First-principles data

Hf5C2N3 (I4/mmm), +2.4% uniaxial strain along [001], other dimensions held / DFT-PBEsol / calculated band gap 0.00 eV